Q: What does r²SCAN+rVV10 shifted to the HSE06 gap give for Y6MnBr10 (P-1)?
A: The static refractive index n(0) is 2.62, the high-frequency relative permittivity is 6.88, the n(589 nm) is 2.09, the Δn (long-wavelength limit) is 0.170, the birefringence at a wavelength of 589 nm is 0.527 and the E_onset (direct absorption, α = 1/μm) is 0.66 eV.

Q: What does DFT-r2SCAN give for SrIn2(P2O7)2 (C2/c)?
A: The Sr-site V_zz is -3.16 ×10²¹ V/m², the electric field gradient asymmetry η at the strontium nucleus is 0.95, the Sr quadrupolar coupling constant C_Q (absolute value) is 23.3 MHz, the frequency of the uppermost Sr NQR line is 3.58 MHz, the In-site V_zz is 3.78 ×10²¹ V/m² and the electric field gradient asymmetry η at the indium nucleus is 0.33.

Task: estimate the DFT-r2SCAN result for Ta5WMn4 (P4/mmm).
Answer: calculated VBM–CBM gap 0.00 eV

Task: estimate the r²SCAN shifted to the HSE06 gap result for FrZnGaF6 (Imma).
Answer: E_onset (direct absorption, α = 1/μm) 7.98 eV, calculated E_onset − E_g 1.62 eV, E_onset (direct absorption, α = 10/μm) 8.57 eV, 589 nm absorption coefficient due to k-conserving transitions 0.00 per μm and ideal solar cell efficiency η (thickness L = 0.5 μm, direct absorption) 0.0 %

Task: estimate the r²SCAN+rVV10 result for C12H10CoN2O6 (C2/c).
Answer: C46 1.4 GPa

Q: What does DFT-r2SCAN give for K2Rh3S4 (Fmmm)?
A: The electron effective mass along the a axis is 2.1 m_0 and the electron effective mass along [010] is 3.9 m_0.

Q: What does r²SCAN+rVV10 give for Cs2CuCl7 (I4/mmm)?
A: The energy spacing of the two uppermost valence bands is 0.00 eV.

Q: What does DFT-r2SCAN give for MgIrPdGa (Pmmm)?
A: The reflectivity at 450 nm is 49 %, the reflectivity at 550 nm is 52 %, the reflectivity at 633 nm is 57 % and the reflectivity at 650 nm is 58 %.